DFT results

[DFT-r2SCAN] Cs2TlVF6 (Fm-3m) (remark: the magnetic order is undecided): magnetic moment = 0.20 μB/atom
[DFT-r2SCAN] SnYbLi (P6₃/mmc, #194): magnetic moment = 0.00 μB/atom
[r2SCAN+rVV10] YCsS₄ (P4/nbm, #125): magnetic moment = 0.00 μB/atom
[r2SCAN+rVV10] TaTiS₄ (C2/m, #12): magnetic moment = 0.00 μB/atom
[DFT-r2SCAN] ThAcPS₃ (P2₁/m, #11): magnetic moment = 0.00 μB/atom
[DFT-r2SCAN] PdNa₂O₂ (Immm, #71): magnetic moment = 0.00 μB/atom
[DFT-r2SCAN] ZnLiNaSi (F4̄3m, #216): magnetic moment = 0.00 μB/atom
[r2SCAN+U] Fe₂MnO₂F₄ (P4̄2₁m, #113): magnetic moment = 0.00 μB/atom